HSE06 with spin-orbit coupling where it matters, over all directions run on Cd3I5Cl (P31m) finished: conduction-band effective mass = 0.61 m0
r2SCAN, without spin-orbit coupling, over all directions run on Ca2OBr2 (P21/m, monoclinic) finished: conduction-band effective mass = 0.45 m0
HSE06 with spin-orbit coupling where it matters, over all directions run on Li2ZnTe2 (lithium zinc telluride) (Fdd2, orthorhombic), carriers: both finished: conduction-band effective mass = 0.46 m0
r2SCAN, without spin-orbit coupling, over all directions run on SrSe2 (P63/mmc) finished: conduction-band effective mass = 0.75 m0
HSE06 with spin-orbit coupling where it matters, over all directions run on PtS (P42/mmc) finished: conduction-band effective mass = 0.35 m0
r2SCAN+rVV10, without spin-orbit coupling, over all directions run on LiGa2SbTe2 (I-4m2) finished: conduction-band effective mass = 0.12 m0
HSE06 with spin-orbit coupling where it matters run on Sr7Al6HfO18 (strontium aluminum hafnium oxide) (R-3, rhombohedral), carriers: electrons finished: conduction-band effective mass = 0.42 m0
r2SCAN, without spin-orbit coupling, over all directions run on Zn2GaPN4 (Pmn21, orthorhombic) finished: conduction-band effective mass = 0.31 m0
HSE06 with spin-orbit coupling where it matters, over all directions run on TiSn5O12 (titanium tin oxide) (Pc, monoclinic), carriers: electrons finished: conduction-band effective mass = 0.39 m0
HSE06 with spin-orbit coupling where it matters, over all directions run on Mg2In2SeS4 (P-3m1) finished: conduction-band effective mass = 0.22 m0
r2SCAN+rVV10, without spin-orbit coupling, over all directions run on NaAgGaAlO4 (P2/m, monoclinic) finished: conduction-band effective mass = 0.62 m0
HSE06 with spin-orbit coupling where it matters run on CaPbSe2 (R-3m) finished: conduction-band effective mass = 0.24 m0